Relaxed structures from a DFT study of Si on As's site next to Te on As's site in GaAs (F-43m)

They can include metastable forms and reference structures, such as a clean host or a free molecule. Learned potentials proposed many of the starting structures, and made any amorphous part.

A periodic cell (As126Ga128SiTe), relaxed in HSE06:
256
Lattice="-11.3671 11.3671 11.3671 11.3671 -11.3671 11.3671 11.3671 11.3671 -11.3671" pbc="T T T"
Ga 11.365 11.365 -11.36
Ga 11.365 8.525 -8.525
Ga 8.524 11.365 -8.525
As 7.115 7.115 -7.093
As 12.786 7.104 -7.104
As 9.953 9.953 -7.105
As 7.104 12.786 -7.104
Ga 8.531 8.531 -5.69
Ga 14.208 8.524 -5.687
Ga 8.524 14.208 -5.687
As 7.107 4.281 -4.263
As 4.28 7.107 -4.263
As 9.945 7.106 -4.263
As 15.629 7.102 -4.266
As 7.106 9.946 -4.263
As 7.102 15.629 -4.266
Ga 11.367 2.84 -2.841
Ga 17.049 2.841 -2.842
Ga 5.71 2.85 -2.833
Ga 2.85 5.71 -2.833
Ga 8.528 5.68 -2.841
Ga 14.209 5.676 -2.85
Ga 5.679 8.528 -2.841
Ga 11.367 8.523 -2.848
Ga 2.84 11.367 -2.841
Ga 8.523 11.367 -2.848
Ga 5.676 14.21 -2.85
Ga 2.841 17.05 -2.842
As 1.421 1.421 -1.408
As 7.115 1.421 -1.412
As 12.789 1.421 -1.421
As 18.462 1.424 -1.41
As 4.267 4.267 -1.423
As 9.95 4.263 -1.417
As 15.63 4.262 -1.422
As 1.42 7.115 -1.412
As 7.106 7.107 -1.422
As 12.786 7.094 -1.432
As 9.944 9.945 -1.425
As 4.263 9.951 -1.418
As 1.421 12.789 -1.421
As 7.094 12.786 -1.432
As 4.261 15.63 -1.422
As 1.424 18.462 -1.41
Ga 5.686 0.003 0.002
Ga 11.37 0 0.002
Ga 17.046 -0.003 0.007
Ga 8.533 2.842 0.005
Ga 14.211 2.838 0
Ga 2.85 2.85 0.002
Ga 0.003 5.687 0.002
Ga 5.686 5.686 -0.001
Ga 11.37 5.678 0
Ga 2.842 8.533 0.005
Ga 8.524 8.524 -0.002
Ga 14.216 8.504 -0.024
Ga -0.001 11.37 0.002
Ga 5.678 11.371 0
Ga 2.838 14.211 0
Ga 8.504 14.217 -0.024
Ga -0.004 17.046 0.007
As 1.421 -1.422 1.424
As 7.104 -1.419 1.422
As 12.788 -1.42 1.42
As 18.469 -1.422 1.424
As -1.422 1.422 1.424
As 4.264 1.423 1.421
As 9.95 1.421 1.424
As 15.627 1.419 1.425
As 1.422 4.264 1.421
As 7.105 4.263 1.42
As 12.79 4.26 1.422
As -1.419 7.104 1.422
As 4.263 7.105 1.42
As 9.945 7.102 1.419
As 1.42 9.95 1.424
As 7.101 9.945 1.419
As 12.777 9.918 1.391
As -1.421 12.789 1.42
As 4.26 12.791 1.422
As 9.918 12.778 1.391
As 1.419 15.627 1.425
As -1.422 18.47 1.424
Ga 5.679 -2.835 2.841
Ga 11.365 -2.835 2.845
Ga 2.842 0.003 2.841
Ga 8.524 0.004 2.843
Ga 14.21 -0.006 2.846
Ga 0.003 2.842 2.841
Ga 5.684 2.843 2.842
Ga 11.37 2.839 2.844
Ga 17.051 2.838 2.842
Ga -2.835 5.679 2.841
Ga 2.843 5.685 2.842
Ga 8.525 5.68 2.842
Ga 14.215 5.677 2.837
Ga 0.003 8.524 2.843
Ga 5.679 8.525 2.842
Ga 11.371 8.507 2.843
Ga -2.835 11.365 2.846
Ga 2.839 11.37 2.844
Ga 8.507 11.372 2.843
Ga -0.006 14.211 2.846
Ga 5.677 14.215 2.837
Ga 2.838 17.051 2.842
As 12.79 -4.25 4.249
As -4.251 12.791 4.249
As 7.097 -4.252 4.265
As 4.26 -1.417 4.263
As 9.943 -1.415 4.262
As 15.631 -1.427 4.263
As 1.423 1.424 4.262
As 7.103 1.423 4.263
As 12.789 1.419 4.263
As -1.418 4.26 4.263
As 4.26 4.261 4.262
As 9.946 4.261 4.263
As 15.631 4.261 4.263
As -4.253 7.097 4.265
As 1.423 7.103 4.263
As 7.092 7.093 4.26
As 12.789 7.094 4.263
As -1.415 9.943 4.262
As 4.26 9.946 4.263
As 9.913 9.914 4.251
As 1.419 12.79 4.263
As 7.093 12.79 4.263
As -1.427 15.631 4.263
As 4.26 15.631 4.263
Ga 11.39 -5.661 5.683
Ga 8.528 -2.838 5.684
Ga 14.213 -2.849 5.69
Ga 0.003 0.003 5.68
Ga 5.684 0.001 5.683
Ga 11.369 0 5.684
Ga 17.049 -0.005 5.681
Ga 2.842 2.842 5.684
Ga 8.524 2.841 5.686
Ga 14.208 2.839 5.682
Ga 0.001 5.684 5.683
Ga 5.677 5.677 5.687
Ga 11.363 5.677 5.688
Ga -2.838 8.528 5.684
Ga 2.841 8.524 5.686
Ga 8.501 8.501 5.691
Ga 14.208 8.513 5.677
Ga -5.662 11.39 5.683
Ga -0.001 11.369 5.684
Ga 5.677 11.364 5.688
Ga -2.85 14.213 5.69
Ga 2.839 14.209 5.682
Ga 8.513 14.208 5.677
Ga -0.006 17.049 5.681
Ga 11.242 11.243 5.802
As 7.104 -7.102 7.105
As 12.778 -7.088 7.136
As 9.948 -4.261 7.104
As 1.421 -1.421 7.101
As 7.106 -1.42 7.103
As 12.79 -1.42 7.104
As -1.421 1.421 7.101
As 4.264 1.422 7.104
As 9.95 1.422 7.102
As 15.627 1.418 7.101
As 1.422 4.264 7.104
As 7.103 4.262 7.106
As 12.79 4.261 7.104
As -7.103 7.105 7.105
As -1.42 7.106 7.103
As 4.262 7.103 7.106
As 9.943 7.099 7.108
As -4.261 9.948 7.105
As 7.099 9.943 7.108
As 12.8 9.92 7.134
As 1.422 9.95 7.102
As -7.089 12.779 7.136
As -1.42 12.79 7.104
As 4.261 12.79 7.104
As 9.919 12.801 7.134
As 1.418 15.627 7.101
Ga 11.373 -8.52 8.546
Ga 8.529 -5.682 8.524
Ga 5.687 -2.847 8.518
Ga 11.369 -2.837 8.526
Ga 2.845 -0.004 8.518
Ga 8.53 0.001 8.521
Ga -0.005 2.845 8.518
Ga 5.682 2.843 8.529
Ga 11.368 2.842 8.525
Ga -2.847 5.687 8.518
Ga 2.843 5.682 8.529
Ga 8.521 5.68 8.532
Ga -5.682 8.529 8.524
Ga 0.001 8.531 8.521
Ga 5.68 8.521 8.532
Ga 11.361 8.505 8.547
Ga -8.521 11.373 8.546
Ga -2.837 11.37 8.526
Ga 2.842 11.369 8.525
Ga 8.505 11.361 8.547
As 7.106 -4.263 9.944
As 4.267 -1.427 9.937
As 9.948 -1.419 9.946
As 1.423 1.423 9.934
As 7.116 1.424 9.938
As -1.427 4.267 9.937
As 9.95 4.262 9.945
As -4.264 7.107 9.944
As 1.424 7.116 9.938
As -1.419 9.948 9.946
As 4.261 9.95 9.944
As 9.942 -7.102 9.953
As 4.265 4.265 9.952
As 7.101 7.102 9.951
As -7.103 9.942 9.953
As 9.944 9.944 9.952
Ga 0.004 0.004 11.345
Ga 5.7 -0.006 11.345
Ga -0.006 5.7 11.345
Ga 8.524 -8.525 11.373
Ga 5.687 -5.687 11.364
Ga 8.529 -2.843 11.365
Ga 2.837 2.837 11.362
Ga 8.527 2.849 11.369
Ga -5.687 5.688 11.364
Ga 5.684 5.685 11.386
Ga -8.525 8.524 11.373
Ga -2.843 8.53 11.365
Ga 2.849 8.527 11.369
Ga 8.522 8.522 11.373
As 7.104 -7.105 12.791
As 4.266 -4.266 12.786
As 7.111 -1.421 12.784
As 4.308 1.436 12.759
As -4.266 4.267 12.785
As 1.436 4.308 12.759
As 7.105 4.25 12.789
As -7.105 7.104 12.791
As -1.421 7.111 12.784
As 4.25 7.106 12.789
Ga 2.971 -0.114 14.076
Ga -0.114 2.972 14.076
Ga 5.705 -2.857 14.202
Ga -2.857 5.706 14.202
Ga 8.512 5.686 14.209
Ga 5.686 8.513 14.209
Ga 5.659 2.884 14.26
Ga 2.884 5.659 14.26
As 4.293 -1.441 15.642
Te 1.423 1.423 15.64
As -1.441 4.294 15.642
Si 4.295 4.296 15.611
Ga 5.683 -5.685 17.048
Ga -5.685 5.684 17.048
Ga 5.661 5.661 17.008
Ga 3.023 3.023 17.147

A periodic cell (As126Ga128SiTe), relaxed in DD-r2SCAN (8.6% exact exchange):
256
Lattice="-11.3151 11.3151 11.3151 11.3151 -11.3151 11.3151 11.3151 11.3151 -11.3151" pbc="T T T"
Ga 11.313 11.313 -11.308
Ga 11.313 8.486 -8.486
Ga 8.485 11.313 -8.486
As 7.082 7.083 -7.06
As 12.727 7.072 -7.071
As 9.907 9.908 -7.072
As 7.071 12.727 -7.071
Ga 8.492 8.493 -5.663
Ga 14.142 8.485 -5.66
Ga 8.484 14.143 -5.66
As 7.075 4.261 -4.243
As 4.261 7.075 -4.243
As 9.9 7.073 -4.243
As 15.557 7.069 -4.246
As 7.073 9.9 -4.243
As 7.069 15.558 -4.246
Ga 5.684 2.837 -2.819
Ga 11.315 2.827 -2.827
Ga 16.971 2.828 -2.829
Ga 14.144 5.65 -2.837
Ga 2.837 5.685 -2.819
Ga 8.489 5.654 -2.827
Ga 5.653 8.49 -2.827
Ga 11.315 8.484 -2.835
Ga 2.827 11.315 -2.827
Ga 8.483 11.315 -2.835
Ga 5.649 14.145 -2.837
Ga 2.828 16.972 -2.829
As 1.414 1.415 -1.402
As 7.082 1.414 -1.405
As 12.73 1.415 -1.414
As 18.377 1.417 -1.403
As 4.247 4.248 -1.416
As 9.905 4.243 -1.41
As 15.558 4.242 -1.415
As 1.414 7.083 -1.405
As 7.074 7.074 -1.415
As 12.727 7.061 -1.425
As 4.243 9.905 -1.41
As 9.899 9.899 -1.418
As 1.414 12.73 -1.414
As 7.06 12.728 -1.425
As 4.242 15.558 -1.415
As 1.417 18.377 -1.403
Ga 5.66 0.003 0.002
Ga 11.317 0 0.002
Ga 16.968 -0.004 0.008
Ga 2.836 2.837 0.002
Ga 8.494 2.829 0.006
Ga 14.145 2.825 0
Ga 0.003 5.661 0.002
Ga 5.66 5.66 -0.001
Ga 11.318 5.652 0.001
Ga 2.829 8.494 0.006
Ga 8.485 8.485 -0.002
Ga 14.151 8.464 -0.024
Ga -0.001 11.318 0.002
Ga 5.652 11.319 0.001
Ga 2.825 14.146 0
Ga 8.464 14.152 -0.024
Ga -0.004 16.968 0.008
As 1.415 -1.415 1.418
As 7.071 -1.412 1.416
As 12.73 -1.414 1.414
As 18.385 -1.415 1.418
As -1.415 1.415 1.418
As 4.244 1.416 1.415
As 9.904 1.414 1.418
As 15.555 1.413 1.419
As 1.416 4.245 1.415
As 7.072 4.243 1.414
As 12.731 4.241 1.416
As -1.413 7.072 1.416
As 4.243 7.073 1.414
As 9.899 7.069 1.413
As 1.413 9.905 1.418
As 7.069 9.9 1.413
As 12.719 9.873 1.385
As -1.415 12.73 1.414
As 4.24 12.732 1.416
As 9.872 12.72 1.385
As 1.412 15.556 1.419
As -1.416 18.385 1.418
Ga 5.652 -2.822 2.828
Ga 11.313 -2.822 2.833
Ga 2.829 0.003 2.829
Ga 8.485 0.004 2.831
Ga 14.145 -0.006 2.833
Ga 0.002 2.829 2.829
Ga 5.658 2.83 2.83
Ga 11.318 2.826 2.832
Ga 16.973 2.825 2.83
Ga -2.822 5.653 2.828
Ga 2.83 5.659 2.83
Ga 8.485 5.654 2.83
Ga 14.149 5.651 2.825
Ga 0.003 8.485 2.831
Ga 5.653 8.486 2.83
Ga 11.319 8.468 2.831
Ga -2.823 11.314 2.833
Ga 2.826 11.318 2.832
Ga 8.468 11.32 2.831
Ga -0.007 14.146 2.833
Ga 5.65 14.15 2.825
Ga 2.825 16.973 2.83
As 7.064 -4.232 4.246
As 12.732 -4.231 4.23
As 4.24 -1.411 4.244
As 9.897 -1.408 4.243
As 15.559 -1.42 4.244
As 1.417 1.417 4.243
As 7.07 1.417 4.244
As 12.731 1.412 4.244
As -1.411 4.241 4.244
As 4.24 4.241 4.243
As 9.9 4.241 4.244
As 15.559 4.241 4.243
As -4.233 7.064 4.246
As 1.416 7.071 4.244
As 7.059 7.06 4.241
As 12.73 7.061 4.244
As -1.409 9.898 4.243
As 4.241 9.901 4.244
As 9.867 9.868 4.232
As -4.232 12.733 4.23
As 1.412 12.731 4.244
As 7.061 12.731 4.244
As -1.421 15.56 4.244
As 4.241 15.56 4.243
Ga 11.337 -5.636 5.658
Ga 8.489 -2.825 5.658
Ga 14.147 -2.836 5.664
Ga 0.003 0.004 5.655
Ga 5.658 0.001 5.658
Ga 11.317 -0.001 5.659
Ga 16.971 -0.005 5.656
Ga 2.828 2.829 5.659
Ga 8.485 2.828 5.66
Ga 14.143 2.826 5.656
Ga 0.001 5.658 5.658
Ga 5.65 5.651 5.662
Ga 11.311 5.651 5.662
Ga -2.825 8.489 5.658
Ga 2.828 8.485 5.66
Ga 8.461 8.462 5.666
Ga 14.143 8.474 5.652
Ga -5.636 11.338 5.658
Ga -0.001 11.318 5.659
Ga 5.651 11.312 5.662
Ga -2.837 14.148 5.664
Ga 2.826 14.144 5.656
Ga 8.473 14.143 5.652
Ga -0.006 16.972 5.656
Ga 11.189 11.19 5.778
As 7.072 -7.07 7.073
As 12.72 -7.055 7.104
As 9.902 -4.241 7.072
As 1.414 -1.415 7.069
As 7.073 -1.413 7.071
As 12.731 -1.414 7.072
As -1.415 1.415 7.069
As 4.244 1.416 7.072
As 9.904 1.416 7.07
As 15.555 1.412 7.068
As 1.415 4.245 7.072
As 7.07 4.242 7.074
As 12.731 4.242 7.071
As -7.07 7.072 7.073
As -1.414 7.074 7.071
As 4.242 7.071 7.074
As 9.897 7.067 7.076
As -4.242 9.903 7.072
As 1.415 9.905 7.07
As 7.066 9.898 7.076
As 12.741 9.874 7.103
As -7.056 12.721 7.104
As -1.414 12.732 7.072
As 4.241 12.732 7.071
As 9.873 12.742 7.103
As 1.411 15.556 7.068
Ga 11.321 -8.481 8.507
Ga 8.49 -5.656 8.486
Ga 5.66 -2.834 8.479
Ga 11.317 -2.824 8.487
Ga 2.832 -0.004 8.48
Ga 8.491 0.001 8.482
Ga -0.005 2.832 8.48
Ga 5.656 2.83 8.491
Ga 11.316 2.829 8.487
Ga -2.834 5.661 8.479
Ga 2.829 5.656 8.491
Ga 8.482 5.654 8.494
Ga -5.656 8.49 8.486
Ga 0.001 8.492 8.482
Ga 5.654 8.482 8.494
Ga 11.308 8.466 8.509
Ga -8.482 11.321 8.507
Ga -2.825 11.318 8.487
Ga 2.829 11.316 8.487
Ga 8.465 11.309 8.509
As 9.896 -7.07 9.908
As 7.074 -4.244 9.899
As 4.247 -1.42 9.891
As 9.902 -1.412 9.901
As 1.416 1.417 9.889
As 7.083 1.417 9.892
As -1.421 4.248 9.891
As 4.245 4.245 9.907
As 9.904 4.242 9.899
As -4.245 7.074 9.899
As 1.417 7.084 9.892
As 7.069 7.069 9.906
As -7.07 9.896 9.908
As -1.413 9.902 9.901
As 4.241 9.905 9.899
As 9.898 9.899 9.907
Ga 8.485 -8.486 11.321
Ga 5.661 -5.661 11.312
Ga 8.49 -2.83 11.314
Ga 0.003 0.004 11.294
Ga 5.674 -0.006 11.293
Ga 2.824 2.824 11.311
Ga 8.487 2.836 11.318
Ga -5.662 5.662 11.312
Ga -0.007 5.675 11.293
Ga 5.658 5.659 11.334
Ga -8.487 8.485 11.321
Ga -2.83 8.491 11.314
Ga 2.835 8.488 11.318
Ga 8.482 8.483 11.321
As 7.071 -7.072 12.733
As 4.247 -4.246 12.727
As 7.078 -1.414 12.726
As 4.289 1.43 12.7
As -4.247 4.247 12.727
As 7.073 4.231 12.731
As 1.429 4.289 12.7
As -7.073 7.072 12.733
As -1.415 7.079 12.726
As 4.23 7.073 12.731
Ga 2.959 -0.114 14.01
Ga -0.115 2.96 14.01
Ga 5.68 -2.845 14.138
Ga -2.845 5.68 14.138
Ga 8.473 5.66 14.145
Ga 5.659 8.474 14.145
Ga 5.632 2.871 14.195
Ga 2.871 5.633 14.195
Si 4.276 4.277 15.541
As 4.274 -1.435 15.57
Te 1.416 1.417 15.569
As -1.435 4.275 15.57
Ga 5.636 5.636 16.931
Ga 5.657 -5.659 16.97
Ga -5.659 5.658 16.97
Ga 3.009 3.01 17.07

A periodic cell (As126Ga128SiTe), relaxed in r2SCAN:
256
Lattice="-11.3357 11.3357 11.3357 11.3357 -11.3357 11.3357 11.3357 11.3357 -11.3357" pbc="T T T"
Ga 11.333 11.334 -11.328
Ga 11.333 8.501 -8.501
Ga 8.501 11.334 -8.501
As 7.095 7.095 -7.073
As 12.75 7.084 -7.084
As 9.925 9.926 -7.085
As 7.084 12.751 -7.084
Ga 8.507 8.508 -5.674
Ga 14.168 8.501 -5.671
Ga 8.5 14.169 -5.671
As 7.087 4.269 -4.251
As 4.269 7.088 -4.251
As 9.917 7.086 -4.251
As 15.586 7.082 -4.254
As 7.086 9.918 -4.251
As 7.082 15.586 -4.254
Ga 5.695 2.842 -2.825
Ga 11.335 2.833 -2.833
Ga 17.002 2.833 -2.834
Ga 2.842 5.695 -2.825
Ga 8.504 5.664 -2.833
Ga 14.17 5.66 -2.842
Ga 5.663 8.505 -2.833
Ga 11.335 8.499 -2.84
Ga 2.832 11.336 -2.833
Ga 8.499 11.336 -2.84
Ga 5.659 14.17 -2.842
Ga 2.833 17.003 -2.834
As 1.417 1.418 -1.404
As 7.095 1.417 -1.407
As 12.753 1.417 -1.416
As 18.41 1.42 -1.405
As 15.586 4.25 -1.418
As 4.255 4.256 -1.419
As 9.923 4.251 -1.413
As 1.416 7.096 -1.407
As 7.086 7.087 -1.418
As 12.75 7.074 -1.428
As 4.251 9.923 -1.413
As 9.916 9.917 -1.421
As 1.416 12.753 -1.416
As 7.073 12.751 -1.428
As 4.249 15.587 -1.418
As 1.419 18.411 -1.405
Ga 5.671 0.003 0.002
Ga 11.338 0 0.002
Ga 16.999 -0.004 0.008
Ga 2.842 2.842 0.002
Ga 8.509 2.835 0.006
Ga 14.171 2.83 0
Ga 0.003 5.671 0.002
Ga 5.67 5.671 -0.001
Ga 11.339 5.663 0.001
Ga 2.834 8.51 0.006
Ga 8.5 8.501 -0.002
Ga 14.177 8.48 -0.025
Ga -0.001 11.339 0.002
Ga 5.662 11.339 0.001
Ga 2.83 14.172 0
Ga 8.479 14.178 -0.025
Ga -0.004 16.999 0.008
As 1.417 -1.417 1.42
As 7.084 -1.415 1.418
As 12.753 -1.417 1.417
As 18.418 -1.418 1.42
As -1.418 1.418 1.42
As 4.252 1.419 1.418
As 9.922 1.417 1.421
As 15.584 1.415 1.421
As 12.755 4.248 1.418
As 1.418 4.253 1.418
As 7.085 4.251 1.417
As -1.415 7.085 1.418
As 4.25 7.086 1.417
As 9.917 7.082 1.415
As 1.416 9.923 1.421
As 7.081 9.918 1.415
As 12.742 9.89 1.387
As 9.89 12.743 1.387
As -1.417 12.753 1.417
As 4.248 12.755 1.418
As 1.415 15.584 1.421
As -1.419 18.419 1.42
Ga 5.663 -2.827 2.833
Ga 11.334 -2.827 2.838
Ga 2.834 0.003 2.834
Ga 8.5 0.004 2.836
Ga 14.171 -0.006 2.838
Ga 0.002 2.834 2.834
Ga 5.668 2.836 2.835
Ga 11.338 2.831 2.837
Ga 17.004 2.831 2.835
Ga -2.827 5.663 2.833
Ga 2.835 5.669 2.835
Ga 8.501 5.664 2.835
Ga 14.175 5.661 2.83
Ga 0.003 8.501 2.836
Ga 5.663 8.501 2.835
Ga 11.34 8.484 2.836
Ga -2.828 11.334 2.838
Ga 2.831 11.339 2.837
Ga 8.483 11.34 2.836
Ga -0.007 14.171 2.838
Ga 5.661 14.176 2.83
Ga 2.83 17.004 2.835
As 12.756 -4.24 4.238
As 7.072 7.073 4.249
As 9.885 9.885 4.239
As 7.077 -4.24 4.254
As 4.248 -1.413 4.252
As 9.915 -1.411 4.251
As 15.588 -1.423 4.252
As 1.419 1.42 4.251
As 7.083 1.419 4.252
As 12.754 1.415 4.251
As -1.414 4.249 4.252
As 4.248 4.249 4.251
As 9.918 4.249 4.252
As 15.587 4.249 4.251
As -4.241 7.077 4.254
As 1.419 7.084 4.252
As 12.754 7.074 4.251
As -1.412 9.916 4.251
As 4.248 9.919 4.252
As 1.414 12.754 4.251
As 7.073 12.754 4.251
As -1.424 15.588 4.252
As 4.248 15.588 4.251
Ga 11.358 -5.646 5.668
Ga 8.504 -2.83 5.668
Ga 14.173 -2.841 5.675
Ga 0.003 0.004 5.665
Ga 5.668 0.001 5.668
Ga 11.338 0 5.669
Ga 17.002 -0.005 5.666
Ga 2.833 2.834 5.669
Ga 8.5 2.834 5.671
Ga 14.169 2.832 5.666
Ga 0.001 5.669 5.668
Ga 5.66 5.661 5.672
Ga 11.332 5.661 5.672
Ga -2.83 8.505 5.668
Ga 2.833 8.501 5.671
Ga 8.476 8.477 5.676
Ga 14.168 8.489 5.662
Ga -0.001 11.338 5.669
Ga 5.661 11.332 5.672
Ga -5.646 11.359 5.668
Ga -2.842 14.174 5.675
Ga 2.831 14.169 5.666
Ga 8.489 14.169 5.662
Ga -0.006 17.002 5.666
Ga 11.209 11.21 5.789
As 7.085 -7.083 7.086
As 12.744 -7.068 7.117
As 9.92 -4.249 7.085
As 1.417 -1.417 7.082
As 7.086 -1.416 7.084
As 12.754 -1.416 7.085
As -1.418 1.417 7.082
As 4.252 1.418 7.085
As 9.922 1.418 7.083
As 15.583 1.414 7.081
As 12.754 4.249 7.084
As 1.418 4.253 7.085
As 7.083 4.25 7.087
As -7.083 7.085 7.086
As -1.417 7.087 7.084
As 4.249 7.084 7.087
As 9.915 7.079 7.089
As -4.249 9.921 7.085
As 1.418 9.923 7.083
As 7.079 9.916 7.089
As 12.765 9.891 7.116
As -7.069 12.745 7.117
As -1.417 12.755 7.085
As 4.249 12.755 7.084
As 9.891 12.765 7.116
As 1.414 15.584 7.081
Ga 11.342 -8.496 8.523
Ga 8.505 -5.666 8.501
Ga 5.671 -2.839 8.495
Ga 11.338 -2.829 8.503
Ga 2.837 -0.004 8.495
Ga 8.507 0.001 8.498
Ga -0.005 2.837 8.495
Ga 5.666 2.835 8.506
Ga 11.336 2.834 8.502
Ga -2.84 5.671 8.495
Ga 2.834 5.666 8.506
Ga 8.497 5.665 8.509
Ga -5.666 8.506 8.501
Ga 0.001 8.507 8.498
Ga 5.664 8.498 8.509
Ga 11.329 8.481 8.524
Ga -8.497 11.342 8.523
Ga -2.83 11.338 8.503
Ga 2.834 11.337 8.502
Ga 8.48 11.33 8.524
As 9.914 -7.083 9.926
As 7.087 -4.252 9.917
As 4.255 -1.423 9.91
As 9.92 -1.415 9.919
As 1.419 1.419 9.907
As 7.096 1.42 9.911
As 9.922 4.25 9.918
As -1.423 4.255 9.91
As 4.253 4.253 9.925
As -4.252 7.087 9.917
As 1.42 7.097 9.911
As 7.081 7.082 9.924
As -7.083 9.915 9.926
As -1.416 9.92 9.919
As 4.249 9.923 9.918
As 9.916 9.917 9.925
Ga 8.5 -8.501 11.341
Ga 5.671 -5.671 11.333
Ga 8.505 -2.835 11.334
Ga 0.003 0.004 11.314
Ga 5.684 -0.006 11.313
Ga 2.829 2.829 11.331
Ga 8.503 2.841 11.339
Ga -5.672 5.672 11.333
Ga -0.007 5.685 11.313
Ga -8.502 8.501 11.341
Ga -2.835 8.506 11.334
Ga 2.841 8.503 11.339
Ga 8.498 8.498 11.342
Ga 5.668 5.669 11.355
As 7.091 -1.417 12.75
As 4.297 1.433 12.724
As 1.432 4.298 12.724
As -1.417 7.092 12.75
As 7.084 -7.085 12.756
As 4.255 -4.254 12.75
As 7.085 4.238 12.755
As -4.255 4.255 12.75
As -7.086 7.084 12.756
As 4.238 7.085 12.755
Ga 2.965 -0.115 14.035
Ga -0.116 2.966 14.035
Ga 5.69 -2.85 14.163
Ga 5.641 2.878 14.222
Ga 2.877 5.642 14.222
Ga -2.85 5.691 14.163
Ga 8.489 5.67 14.17
Ga 5.67 8.489 14.17
As 4.282 -1.437 15.599
Te 1.419 1.42 15.597
As 7.095 1.421 15.573
As -1.438 4.283 15.599
Si 4.284 4.285 15.569
Ga 5.667 -5.669 17.001
Ga 5.645 5.646 16.961
Ga -5.67 5.668 17.001
Ga 3.016 3.016 17.1
